AlPt3Fe2(021) surface (space group Cmmm) by r²SCAN -> surface energy 2.02 J/m²
Pr3BiO4Br4 (space group Pmm2), (012) surface by r²SCAN -> surface energy 0.40 J/m²
NbTi2C(201) surface (space group C2/m) by r²SCAN (remark: perhaps lowered by a distortion) -> surface energy 2.04 J/m²
SmNi2Sn2 (space group P4/nmm), (102) surface, no spin by r²SCAN -> surface energy 1.20 J/m²
VSn6La17O36(001) surface (space group P1) by r²SCAN -> surface energy 0.48 J/m²
SnHfSrBaO6(110) surface (space group F-43m) by r²SCAN -> surface energy 1.46 J/m²
Ti12BePb7O32(010) surface (space group Cm) by r2SCAN+rVV10 -> surface energy 1.48 J/m²
tantalum monoarsenide(114) surface (space group I41md) by r²SCAN -> surface energy 2.14 J/m²